crystal & space group & functional & remark & density of states N(E) averaged over approximately E_F ± 0.4 eV [states/eV per atom] \\
\hline
Ga3BAs4 & P3m1 & WC & - & 0.030 \\
MgCr5TeSe7 & R3m & OFR2 & doubtful: the average over energy may be far from the value at the Fermi level itself, and can even change the other way & 0.298 \\